Simulation summary

When NiY2GeO6 (R-3) is calculated with QSGW, the calculated E$_g$ is 7.15 eV.
We ran r2SCAN on MgSiO$_3$ post-perovskite and found that its calculated E$_g$ is 6.02 eV. When MgSiO3 (enstatite, Pbca) is measured, the band gap is 8.8 eV (300 K, normal-incidence specular reflectance).